Simulation summary

gas-phase ligand exchange Rh(Me-amd)(CO)2 + SiH2Cl2 → RhCl(CO)2 + SiH2ClN(C(CH3)(NCH3))(CH3), Me-amd: N,N'-dimethylacetamidinate
functional: ωB97X-D3(BJ)
Rh-N distance (reacting bond in the first reactant): 2.07 Å
Rh-N Mayer bond order (reacting bond in the first reactant): 0.93
Hirshfeld charge on the Rh in the first reactant: 0.22 e
Si-Cl distance (reacting bond in the second reactant): 2.04 Å
Si-Cl Mayer bond order (reacting bond in the second reactant): 1.18
Hirshfeld charge on the Si in the second reactant: 0.35 e